At the r2SCAN level, In2Sn2BiSb (space group P-4m2) (remark: doubtful) shows an electronic density of states near the Fermi level (within about 0.4 eV) of 0.322 states/eV per atom.

At the optB88-vdW level, Sc10Ga3As3 (space group P-62m) (remark: doubtful: the average over energy may be far from the value at the Fermi level itself, and can even change the other way) shows an electronic density of states near the Fermi level (within about 0.4 eV) of 0.771 states/eV per atom.

At the r2SCAN level, Mn6FeGaN2 (space group Fm-3m) shows an electronic density of states near the Fermi level (within about 0.4 eV) of 0.521 states/eV per atom, a spin polarization ratio near the Fermi energy of -37.02 % and a maximum atom-resolved spin moment of 3.143 Bohr magnetons.

At the LDA level, VSnS3Te (space group P3m1) shows an electronic density of states near the Fermi level (within about 0.4 eV) of 0.466 states/eV per atom, a spin polarization ratio near the Fermi energy of 63.02 % and a maximum atom-resolved spin moment of 1.208 Bohr magnetons.

At the r2SCAN level, O substituting for C (site 1 of 3) in W4MoC5 (space group P-6m2) (5% O) shows an electronic density of states near the Fermi level (within about 0.4 eV) of 0.116 states/eV per atom.

According to OFR2, bcc iron (space group Im-3m) has an electronic density of states near the Fermi level (within about 0.4 eV) of 1.087 states/eV per atom, a spin polarization ratio near the Fermi energy of 10.29 % and a maximum atom-resolved spin moment of 2.308 Bohr magnetons. When it is measured, the ordered moment is 2.18 μB (for Fe, spin moment, 3d plus 4s, neutron diffraction).

At the N12-SX level, a neutral Ti vacancy in TiSi (space group Cmmm) (32-atom cell) shows an electronic density of states near the Fermi level (within about 0.4 eV) of 0.405 states/eV per atom.

At the PBEsol level, iron at the aluminum position (FeAl) in 211 MAX phase Ta2AlC (1 in 8) shows an electronic density of states near the Fermi level (within about 0.4 eV) of 0.379 states/eV per atom, a spin polarization ratio near the Fermi energy of -5.87 % and a maximum atom-resolved spin moment of 2.675 Bohr magnetons.

According to LDA, La2CuCoGe4 (space group Pm) has an electronic density of states near the Fermi level (within about 0.4 eV) of 0.462 states/eV per atom.

According to PBEsol, lithium at the palladium position (LiPd) (next to 3 La and 6 Zn) in La3Pd4Zn4 (space group C2/m) (1 in 12) has an electronic density of states near the Fermi level (within about 0.4 eV) of 0.568 states/eV per atom.

According to r2SCAN+D3(BJ), VAl5 (space group P6322) has an electronic density of states near the Fermi level (within about 0.4 eV) of 0.449 states/eV per atom, a spin polarization ratio near the Fermi energy of -44.38 % and a maximum atom-resolved spin moment of 0.821 Bohr magnetons.

At the HISS level, Ba2SrAu (space group P4/mmm) shows an electronic density of states near the Fermi level (within about 0.4 eV) of 0.898 states/eV per atom.

According to PBEsol, indium at the aluminum position (InAl) (10-fold site) in NiAl2 (space group I4/mmm) (1 in 20) has an electronic density of states near the Fermi level (within about 0.4 eV) of 0.388 states/eV per atom.

At the optB88-vdW level, CaPd2Ag4 (space group I4/mmm) shows an electronic density of states near the Fermi level (within about 0.4 eV) of 0.343 states/eV per atom.

According to HSEsol, arsenic at the silicon position (AsSi) in Rh4NiSi2 (space group R-3m) (1 in 8) has an electronic density of states near the Fermi level (within about 0.4 eV) of 0.495 states/eV per atom.

At the LDA level, Y2Zn6Ge3 (space group P31m) shows an electronic density of states near the Fermi level (within about 0.4 eV) of 0.188 states/eV per atom.

At the HSE06 level, a neutral copper antisite on the ruthenium site (CuRu) in RuCu3Zn4 (space group P4/mmm) (32-atom cell) shows an electronic density of states near the Fermi level (within about 0.4 eV) of 0.267 states/eV per atom.

At the HSE06 level, silver at the rhodium position (AgRh) in NbRh (space group P4/mmm) (1 in 16) shows an electronic density of states near the Fermi level (within about 0.4 eV) of 0.645 states/eV per atom.

According to HSE06, P substituting for Sb (site 2 of 3) in Al2AsSb (space group Cm) (1 in 8) has an electronic density of states near the Fermi level (within about 0.4 eV) of 0.232 states/eV per atom.

At the PBEsol level, bromine at the iodine position (BrI) (site 1 of 2) in Y7RuI12 (space group R-3) (1 in 24) shows an electronic density of states near the Fermi level (within about 0.4 eV) of 0.524 states/eV per atom, a spin polarization ratio near the Fermi energy of -5.05 % and a maximum atom-resolved spin moment of 0.069 Bohr magnetons.

At the r2SCAN level, a neutral missing rhodium atom (VRh) in Ti3Rh2NiGaAl2 (space group Amm2) (27-atom cell) shows an electronic density of states near the Fermi level (within about 0.4 eV) of 0.605 states/eV per atom.

At the LDA level, chromium at the iron position (CrFe) (site 4 of 5) in MnFe5CoNi5 (space group P4mm) (20% Cr) shows an electronic density of states near the Fermi level (within about 0.4 eV) of 1.169 states/eV per atom, a spin polarization ratio near the Fermi energy of -6.41 %, a total spin moment ms of the cell of 12.13 Bohr magnetons and a maximum atom-resolved spin moment of 2.355 Bohr magnetons.

At the r2SCAN level, a neutral missing indium atom (VIn) in Ag3CuIn8 (space group P422) (24-atom cell) shows an electronic density of states near the Fermi level (within about 0.4 eV) of 0.389 states/eV per atom.

According to HISS, palladium at the iridium position (PdIr) in IrAl3 (space group P6_3/mmc) (12.5% Pd) has an electronic density of states near the Fermi level (within about 0.4 eV) of 0.173 states/eV per atom.

According to LDA, Ba2Ag4Bi3Sb (space group C222) has an electronic density of states near the Fermi level (within about 0.4 eV) of 0.360 states/eV per atom.

At the LDA level, selenium at the tellurium position (SeTe) (4-fold site) in Zr4BTe4 (space group C2/m) (1 in 12) shows an electronic density of states near the Fermi level (within about 0.4 eV) of 0.372 states/eV per atom.

At the BEEF-vdW level, gold at the silver position (AuAg) (site 2 of 3) in Ag2Cu (space group P-3m1) (1 in 24) shows an electronic density of states near the Fermi level (within about 0.4 eV) of 0.277 states/eV per atom.

According to HSEsol, boron at the carbon position (BC) in Y2RuAgC (space group P4/mmm) (1 in 6) has an electronic density of states near the Fermi level (within about 0.4 eV) of 0.397 states/eV per atom.

At the AM05 level, W2NiIr3Co2 (space group Pm) shows an electronic density of states near the Fermi level (within about 0.4 eV) of 0.767 states/eV per atom.

According to HSE06, Pb substituting for Sb in Sc4CuC2Sb (space group P-6m2) (1 in 4) (remark: doubtful: the cells may differ in a second way, such as a distortion that only some of them made, so their differences needn't come from the stated change) has an electronic density of states near the Fermi level (within about 0.4 eV) of 0.413 states/eV per atom.

At the GAM level, oxygen at the nitrogen position (ON) in SrNiSiN (space group P4/nmm) (1 in 8) shows an electronic density of states near the Fermi level (within about 0.4 eV) of 0.368 states/eV per atom.

At the r2SCAN level, Si substituting for Bi in GeBiTe3 (space group P21/m) (25% Si) shows an electronic density of states near the Fermi level (within about 0.4 eV) of 0.456 states/eV per atom.